| Formula | Method | W–Si internuclear separation for the new bond in the first-listed product [Å] | First-product Mayer bond order for the newly created W–Si bond | q_W (Hirshfeld, product 1) [e] | d(H–H) of the new bond in the second product [Å] | Order of the new H–H bond in the second reaction product from Mayer analysis |
|---|---|---|---|---|---|---|
| gas-phase silylation WH2Cp2 + SiH4 → WH(SiH3)Cp2 + H2 | ωB97X-D3(BJ) | 2.52 | 0.95 | 0.15 | 0.76 | 1.00 |